Within transition-state theory on CCSD(T)//PBE0-D3(BJ), the gas-phase reaction InMe2(NEtMe) → InHMe2 + MeN=CHMe (remark: not checked against measurements) is found to have a lg(k∞/s⁻¹) at T = 200 °C of -2.2, a lg(k∞/s⁻¹) at T = 300 °C of 0.5 and a lg(k∞/s⁻¹) at T = 400 °C of 2.4. An O atom (bonded to 1 In and 3 Ga; to 1 In and 2 Ga without the defect; 2.83 Å from the defect) at interstitial H (charge -1; as a hydroxyl; nearest metals Ga at 2.5 Å, In at 2.7 Å, In at 2.9 Å, In at 2.9 Å and Zn at 3.0 Å) in amorphous form of InGaZnO4 was studied in r2SCAN (remark: such values missed their lab check; a learned potential made the glass; it may ionize in a larger cell; metals trap two of the electrons, and in HSE06 such forms are almost never as stable as charge +1; includes a lasting rearrangement of the glass), where its ¹⁷O quadrupole coupling constant (C_Q) equals -3.07 MHz and its ηQ equals 0.21. Within r2SCAN with HSE06 band edges, Ni_i in wurtzite BeO [P6_3mc] (remark: a lower state may be missing; a further charge may be stable; the carriers may be the host's own; a charge may not be stable) is found to have a most positive stable charge of 3 e. Ir(CH2CHCH) adsorbed on the Ir (111) facet was studied in rev-vdW-DF2, where its nearest-neighbor distance from adsorbate Ir to surface Ir equals 2.51 Å, its minimum adsorbate–surface C–Ir distance equals 2.03 Å, its maximum Ir-C bond length within the adsorbate equals 2.28 Å, its maximum C-H bond length within the adsorbate equals 1.10 Å and its adsorbate C–C bond length equals 1.44 Å. Zr on Al's site in YAl3N4 [Cm] (an ordered alloy, on the 2a site with 4 N neighbours at a mean 1.95 Å) was studied in r2SCAN (remark: this charge state isn't settled), where its shortest Zr–N separation, defect charge 0 equals 2.10 Å and its Δr(Zr) from the lattice site, q = 0 equals 0.23 Å. Within LC-ωPBE + transition-state theory with a kT/h prefactor, an unsaturated bond on a Ga atom bonded to three N atoms, close to the interface of Al2SiO5 on GaN(0001) (0.9 Å into the GaN from interface 1, the Ga face, (0001), of GaN against Al2SiO5, total charge 0, reaction: Ga• + HF → Ga-F + H) (remark: one path at one site in one model; not checked against measurements) is found to have a common logarithm of the zero-point-corrected back-reaction rate in s⁻¹ at 125 °C of 4.7 and a common logarithm of the zero-point-corrected back-reaction rate in s⁻¹ at 400 °C of 8.3. Within PBEsol, P replacing Ni at the (101) twin boundary in NiSi with the MnP structure (one segregated atom for every 1.01 nm² of boundary) (remark: not checked against measurements; the solute relaxes over 1 Å off that site) is found to have an energy change on moving the solute from a substitutional site in bulk NiSi to the most stable segregation site of -1.94 eV. the homogeneous gas reaction in which SiHCl3 and Al(CH3)3 swap ligands to yield SiCl3CH3 and AlH(CH3)2 was studied in ωB97M-V//ωB97X-D3(BJ), where its κ_Eck at 100 °C for the highest-lying TS equals 1, its κ_Eck at 200 °C for the highest-lying TS equals 1, its κ_Eck at 300 °C for the highest-lying TS equals 1 and its κ_Eck at 400 °C for the highest-lying TS equals 1. a shorted capacitor of wurtzite AlN (0001) between IrAl(110) electrodes (8 cation planes thick, CsCl-type IrAl strained to fit the film, abrupt single-domain model, polarized from bottom to top, with one N moved from the film's outermost layer into the electrode at the bottom interface, one per 83 Å², neutral cell, planes counted from the interface that the polarization points away from) was studied in r2SCAN+rVV10 (remark: not checked against measurements; the electrode is strained by up to 5.8%; an electrode reconstructed), where its average cation charge from Bader analysis in cation layer 1 equals 2.36 e, its average cation charge from Bader analysis in cation layer 2 equals 2.40 e, its average cation charge from Bader analysis in cation layer 3 equals 2.40 e, its average cation charge from Bader analysis in cation layer 4 equals 2.40 e, its average cation charge from Bader analysis in cation layer 5 equals 2.40 e and its average cation charge from Bader analysis in cation layer 6 equals 2.40 e. polar orthorhombic (Pca21) Hf0.5Zr0.5O2 with Er on 6.25% of the cation sites and compensating vacancies on 1.56% of the O sites (Hf15Zr15Er2O63 SQS (one configuration), (111) film, in-plane strain -2% biaxial, single domain, long axis labelled 1, polarization axis labelled 3 with its sense taken from the fluorite parent) was studied in r2SCAN (remark: not checked against measurements), where its elastic stiffness constant C11 equals 400 GPa, its elastic stiffness constant C22 equals 402 GPa, its elastic stiffness constant C33 equals 398 GPa, its elastic stiffness constant C23 equals 139 GPa, its elastic stiffness constant C13 equals 135 GPa and its elastic stiffness constant C12 equals 170 GPa. An As atom (in AsH2; bonded to 2 H, and to Si and Ti of the surface) of reacted AsH3 (split into AsH2 (on Si and Ti) and H (on Si and Ti)) on bare C54-phase TiSi2(001) (0.64 nm⁻² coverage) was studied in r2SCAN ΔSCF on r2SCAN+rVV10 geometries (remark: not checked against measurements; the thin slab distorts; the surface is metastable, as it has a lower form; other products may be lower), where its ΔEB(As 3d5/2) relative to As bound to 3 H in AsH3(g), with the adsorbate-free work function φ added to the Fermi-referenced EB equals -3.36 eV, its initial-state component of the As 3d5/2 XPS chemical shift with respect to As coordinated by 3 H in gaseous AsH3, after addition of the adsorbate-free substrate's work function equals 0.25 eV and its As 3d5/2 binding-energy shift due to final-state effects, relative to arsenic bonded to 3 hydrogen atoms in gaseous AsH3, after adding the work function of the surface without adsorbates equals -3.61 eV. the aqueous cleavage of the B-N bond of B(OH)2-NHBH2 (a cluster model of boron nitride) by OH⁻ (1 M etchant, 3 more waters treated explicitly, associative channel) was studied in ωB97M-V/SMD//B3LYP-D4 (remark: this method missed its lab check), where its Gibbs free energy of the reactant complex relative to the separated reactants at 25 °C equals 5.6 kJ mol⁻¹, its Gibbs free energy of the first transition state (B-O bond formation and H transfer) relative to the separated reactants at 25 °C equals 46.3 kJ mol⁻¹, its relative Gibbs energy of the intermediate adduct (25 °C, separated reactants taken as zero) equals -6.3 kJ mol⁻¹, its G_rel of transition state 2 (H transfer and B–N bond rupture, 25 °C, zero at the isolated reactants) equals 75.8 kJ mol⁻¹ and its Gibbs free energy of the product complex relative to the separated reactants at 25 °C equals -35.2 kJ mol⁻¹. Within r2SCAN+rVV10, single Cd atom on free-standing graphene with a C monovacancy whose 3 edge atoms are substituted by N (adsorbed state, 71-atom supercell of the sheet) is found to have an E_vac − EF on the atom's side of 4.31 eV. Within r2SCAN+rVV10 with HSE06 band edges + a hydrogenic model with r2SCAN's band mass, B on Sb's site in AlSb [F-43m] (in the growth that favours it most, with chemical potentials relative to the elements of -0.1 eV for B and -0.48 eV for Sb) (remark: not checked against measurements) is found to have a defect formation energy of the 0 charge state for EF at the valence band edge of 3.20 eV and a defect formation energy of the -1 charge state for EF at the valence band edge of 3.25 eV. Within HISS, oxygen-vacancy–nitrogen complex near the interface of an amorphous Al2O3 film on amorphous InGa3Zn2O8 (z = 0.4 Å into amorphous Al2O3, with z = 0 at interface 2) (remark: one site in one model; includes a wider rearrangement of the stack; a lower structure may be missing; an unsure charge correction; not checked against measurements) is found to have an energy gain on capture of a free N atom (positive if bound), Fermi level at the a-InGa3Zn2O8 valence band maximum of 7.70 eV and a binding energy with respect to atomic N (positive = exothermic binding) at EF = EV + Eg/2 of amorphous InGa3Zn2O8 of 3.89 eV. Within PBEsol, Pca21-phase Hf0.5Zr0.5O2 doped with 6.25% Gd and 3.12% Ti (cation-site basis) and containing 1.56% compensating O vacancies (O-site basis) (zero stress, one Zr15Hf14Gd2TiO63 special quasirandom structure (SQS)) (remark: not checked against measurements) is found to have an a-axis lattice parameter of 5.243 Å, a unit-cell edge b of 5.062 Å and a c-axis length of 5.086 Å. Within PBE0-D3(BJ)//ωB97X-D3(BJ), gaseous CoOF⁺ (quartet, cation of: fluorooxocobalt) (remark: a ground state's spin is unsure) is found to have a sextet energy relative to the quartet (without ZPE) of 0.05 eV. Within r2SCAN+rVV10, polar orthorhombic HfO2 (space group Pca2₁) (epitaxial constraint: polar phase (011), biaxial strain 0%, orientation chosen by lowest energy for this phase) is found to have an ECN of Hf of 6.8, a mean bond length at Hf sites of 2.132 Å, an ECN of O of 3.4 and a mean bond length at O sites of 2.131 Å. Within PBEsol on r2SCAN geometries, the N vacancy at the intrinsic stacking fault on (111) in GaN [F-43m] (charge +1) (remark: not checked against measurements) is found to have a dopant segregation energy at the site closest to the fault plane, taken from the side of the polar fault with the lower dopant energy, negative values meaning segregation is favored of 0.134 eV and a dopant segregation energy at the most favorable site near the fault, taken from the side of the polar fault with the lower dopant energy, negative values meaning segregation is favored of 0.013 eV. The band of the Ge-H stretch of GeH bonded to Ge and two Si (one mode per cell) at the reacting site after the step NH3(g) → NH2* + H* (at the two atoms of one dimer (bare Ge and bare Ge)) on Si(001)-2×1 with all other surface sites capped by H (cell area 2.4 nm²) was studied in PBEsol (remark: not checked against measurements; the product may have lower forms; rough, from few k-points), where its in-plane IR intensity per cell (x + y) equals 48 km/mol. Heusler LuNi2Sn (r²SCAN geometry) was studied in r2SCAN + SOC + Boltzmann transport with a constant mean free path (remark: not checked against measurements), where its transverse orbital magnetoresistance Δρ/ρ at Bλ = 100 T nm (averaged over three axes) equals 1.5 %, its transverse orbital magnetoresistance Δρ/ρ at Bλ = 1000 T nm (averaged over three axes) equals 38 %, its longitudinal Lorentz-force magnetoresistance Δρ/ρ0 (three-axis mean, B × mean free path = 100 T nm) equals 0.78 % and its longitudinal Lorentz-force magnetoresistance Δρ/ρ0 (three-axis mean, B × mean free path = 1000 T nm) equals 17 %. the reaction 2 Ni(acac)2(g) + 7 Al(CH3)3(g) + 4 H2(g) → Ni2Al3(s) + 4 AlH2(acac)(g) + 21 CH3(g) (acac: acetylacetonate) was studied in r2SCAN+rVV10//rev-vdW-DF2 (remark: this method missed its lab check, putting depositions too far uphill), where its electronic contribution to the reaction energy equals 25.72 eV, its free energy of reaction, ΔGr, at 200 °C and a partial pressure of 1 bar for each gas equals 15.91 eV, its free energy of reaction, ΔGr, at 300 °C and a partial pressure of 1 bar for each gas equals 14.24 eV and its free energy of reaction, ΔGr, at 400 °C and a partial pressure of 1 bar for each gas equals 12.60 eV. A Si atom (bonded to 1 O at 1.64 Å and 3 Si at 2.33 to 2.36 Å; 1.0 Å into the Si0.75Ge0.25 from the interface) in a stack of nitrided SiO2 on Si0.75Ge0.25(110) strained to Si was studied in HSE06 (remark: one small model of the interface), where its IAO-derived net atomic charge q(Si) in the ground state equals 0.53 e. Within PBE0-D3(BJ)//ωB97X-D3(BJ), the dipolar dissociation (DD) channel e⁻ + Mo(PF3)3 → [PF3]⁻ + [Mo(PF3)2]⁺ + e⁻ (gas phase) (remark: not checked against measurements; a ground state's spin is unsure) is found to have an Eth (thermochemical, 0 K) of 9.67 eV. Within PBE0-D3(BJ)//ωB97X-D3(BJ), the SnFCl + Cl⁺ + 2e⁻ channel in the electron ionization of gas-phase SnFCl2 (remark: not checked against measurements) is found to have an Eth (thermochemical, 0 K) of 14.77 eV. Within r2SCAN+rVV10, polar orthorhombic (Pca21) ZrO2 with Sc on 6.25% of the cation sites and compensating vacancies on 1.56% of the O sites ((001) film under -2% biaxial strain, one quasirandom Zr30Sc2O63 supercell, lowest of the unconstrained polarization-reversal paths found, 32 f.u. reversed) is found to have a cell volume per cation at the saddle point of 33.08 Å^3 and a calculated bandgap energy (at the transition state) of 3.90 eV. W-substituted In2O3 (Ia-3, 3.12% of In atoms replaced, dopant density 9.5×10²⁰ cm⁻³) (periodic supercell, dopant charge state q = 0, site next to 6 O, undoped r2SCAN cell parameters, site point group 2, SOC not included) was studied in TASK on r2SCAN geometries (remark: not checked against measurements; another form is close in energy, and other methods may prefer it), where its Fermi level referenced to the CBM in the charged, jellium-compensated undoped cell with as many conduction electrons equals 1.119 eV. the [Ta(C10H12N2O8)(OH)(H2O)] species in an aqueous medium (square antiprismatic, singlet, ligand bound by 2 amine N and 4 carboxyl O; ligand, in any protonation state: ethylenediaminetetraacetate) was studied in ωB97M-V/SMD//B3LYP-D4 with 12 explicit outer waters, where its total intrinsic atomic orbital (IAO) charge on the outer waters equals -0.06 e. diffusion of S through the fcc Cu lattice was studied in r2SCAN (remark: this method missed its lab check), where its Qd, including any defect formation equals 1.47 eV. N_O in tetragonal Hf1 O4 Si1 [I4_1/amd] (spin-1/2 center with charge +2 and roughly C1 symmetry) was studied in r2SCAN on HSE06 geometries (remark: a lower, rearranged state exists), where its total hafnium spin population equals -0.01 electrons, its total nitrogen spin population equals 0.78 electrons, its total oxygen spin population equals 0.22 electrons and its total silicon spin population equals 0.01 electrons. A random atom in amorphous In-Ga-Zn oxide (In:Ga:Zn = 10:1:1) (defect-free) was studied in LAK ΔSCF on r2SCAN geometries (remark: not checked against measurements; a learned potential made the glass), where its O 1s core-level binding energy shift relative to the O average in the defect-free film, averaged over the 5 sites bonded to 3 In and 1 Ga equals 0.15 eV, its O 1s core-level binding energy shift relative to the O average in the defect-free film, averaged over the 4 sites bonded to 3 In and 1 Zn equals 0.27 eV, its O 1s core-level shift (CLS) averaged over the 8 sites with 4 In as bonded neighbours and referenced to the mean O binding energy in the defect-free film equals -0.01 eV, its Zn 2p core-level shift (CLS) averaged over 8 sites and referenced to the mean Zn binding energy in the defect-free film equals 0.01 eV, its XPS binding-energy shift of Zn 2p from the zinc average in the defect-free film (lowest value among 8 sites) equals -0.25 eV and its Zn 2p chemical shift with respect to the average Zn 2p binding energy in the defect-free film, highest of 8 sites equals 0.44 eV. the gas-phase reaction Pb(NEt2)2 → Pb(NEt2) + NEt2 was studied in a collision-limit estimate on ωB97M-V//PBE0-D3(BJ) (remark: not checked against measurements), where its upper-limit estimate of log10(k∞ / s⁻¹) at T = 200 °C equals 0.3, its upper-limit estimate of log10(k∞ / s⁻¹) at T = 300 °C equals 3.8 and its upper-limit estimate of log10(k∞ / s⁻¹) at T = 400 °C equals 6.2.